First-principles data

| formula | space group | case | method | remark | result |
|---|---|---|---|---|---|
| Zn2InAl3O8 | Cm | +2% uniaxial strain along [100], other dimensions held | DFT (PBE) | - | average electron effective mass 0.28 m₀ |
| monoclinic CrMo3O12 | Pm, #6 | uniaxial strain ε = -0.5% along [010] | vdW-DF2 | - | calculated electronic band gap 1.1 eV |
| CsBa2AsCl2 | P-6m2 | - | revTPSS | doubtful | directionally averaged hole effective mass (harmonic mean) 1.424 m₀ |
| NaH2N | I-4 | - | r2SCAN meta-GGA | - | average electron effective mass 0.49 m₀ |
| monoclinic NiMnV2O7 | C2, #5 | - | DFT (PBEsol) | - | ρ_calc 4.237 g cm⁻³; nearest-neighbor distance averaged over all atoms 1.774 angstrom; a-axis length 6.203 angstrom; lattice constant b 8.456 angstrom; cell length c 5.012 angstrom; angle β between the conventional lattice vectors a and c 102.4 degrees |
| Sn3S2Se | P-3m1 | on the lattice of Pb3S2Se | r2SCAN meta-GGA | - | nearest-neighbor distance averaged over all atoms 3.008 angstrom; avg. NN distance at the Sn site (6 neighbors) 3.021 angstrom |
| rhombohedral InGaAsSb | R3m, #160 | - | r2SCAN meta-GGA | without LO-TO splitting | top zone-centre optical mode 242 cm⁻¹ |
| TaReSe4 | - | sheet | DFT (PBEsol) | - | nearest-neighbor distance averaged over all atoms 2.517 angstrom; z_max − z_min of the atomic positions 3.405 angstrom; a-axis length 3.299 angstrom; lattice constant b 5.704 angstrom; avg. NN distance at the Re site (6 neighbors) 2.513 angstrom |
| orthorhombic NbMo3S8 | Imm2, #44 | uniaxial strain ε = -0.8% along [100] | PBE+D3(BJ) | - | V/N 17 Å3/atom |
| trigonal Sn3S5Se | P3m1, #156 | -2.25% equibiaxial strain in (0001) | DFT (PBEsol) | - | average electron effective mass 0.35 m₀ |
| monoclinic AsPN2Cl4 | Cm, #8 | uniaxial strain ε = +3% along [010] | HSE06@PBE | - | calculated electronic band gap 4.3 eV |
| orthorhombic In3Ga | Cmmm, #65 | P = 3 GPa | DFT (PBEsol) | without LO-TO splitting | top zone-centre optical mode 142 cm⁻¹ |